Calculated properties

The initial uptake of tetrakis(dimethylamido)hafnium after the inhibitor bis(dimethylamino)dimethylsilane (100 Pa; a full layer wherever it stays) on clean ruthenium (0001) versus OH-terminated amorphous HfO₂ (6.7 OH/nm²) (p_precursor = 10 Pa) was studied in transition-state theory on optB88-vdW//r2SCAN+rVV10 (no better than guessing on published processes) (remark: r2SCAN+rVV10 missed its lab check on sticking probabilities; first steps on ideal surfaces, not a film's selectivity; one patch of a glass that a learned potential made; the limits are for a further step that takes 1 s or no time; this approach missed its lab check on selectivity; uptake on HfO2 is rough; uptake on Ru(0001) may be too high), where its lower limit of log10 of the uptake rate on Ru(0001) over that on HfO2 (150 °C) equals -8.7, its lower limit of log10 of the uptake rate on Ru(0001) over that on HfO2 (250 °C) equals -6.9, its lower limit of log10 of the uptake rate on Ru(0001) over that on HfO2 (350 °C) equals -5.7, its upper limit of log10 of the uptake rate on Ru(0001) over that on HfO2 (150 °C) equals -1.7, its upper limit of log10 of the uptake rate on Ru(0001) over that on HfO2 (250 °C) equals -1.2 and its upper limit of log10 of the uptake rate on Ru(0001) over that on HfO2 (350 °C) equals -0.8.